First-principles data

We ran rev-vdW-DF2+U on cubic MgTm(110) surface [Pm-3m, No. 221] (d_slab = 5.4 Å) and found that its calculated band gap is 0.0 eV.